Simulation summary

monoclinic CuNb4Te2Se6 (C2/m, No. 12); r2SCAN; maximum magnetic moment on an individual atom: 0.25 μB; net magnetization: 0.00 T; magnitude of the spin polarization at the Fermi level: 0.00 %; energy advantage of parallel spin alignment over the best alternative arrangement: -7 meV per magnetic atom
CsTlO2 (R-3m); r2SCAN; DOS effective mass of electrons m_de: 0.34 m_0; m*_DOS,h: 14.05 m_0; r2SCAN-calculated average m_h*: 1.87 m_0; minimum interband spacing to the next-higher band over near-edge electron states: 3.55 eV; electron effective mass in the lightest direction: 0.34 m_0; electron effective mass in the heaviest direction: 0.36 m_0
Y5Ag2Sb (I4/mcm); r2SCAN+rVV10; crystal density: 6.12 g/cm3; cohesive energy: 4.37 eV/atom; density of states at the Fermi energy: 0.84 per eV per atom
orthorhombic YMoC2 (Pnma, No. 62), (101) facet; PBEsol; electron work function: 2.5 eV
Sr7CaTa32O88 (P312); r2SCAN; net spin moment: 0.0 μB per atom
Y6Ga2O (P21/c); r2SCAN; shear elastic modulus: 36 GPa; Young's modulus: 91 GPa
Sn2Sb2Te4S (P-3m1); HSE06; computed band gap E_g: 0.3 eV
monoclinic Bi3SbS6 (P21/m, No. 11), (20-1) facet; r2SCAN; surface energy σ: 0.2 J m-2
orthorhombic Y2Zn3Si (Pmc21, No. 26); RPBE; adsorption energy of atomic nitrogen at the GGA-RPBE level: -1.12 eV
Zr2AlC MAX phase; PBEsol; formation energy per atom: -0.7 eV/atom
monoclinic C6H6O8N4F4 (P21/c, No. 14), (100) facet; r2SCAN+rVV10; surface energy σ: 0.1 J m-2
Zr2TaC3 (I4/mmm); r2SCAN, for its lowest face; surface energy γ: 1.56 J m-2; work function Φ: 3.48 eV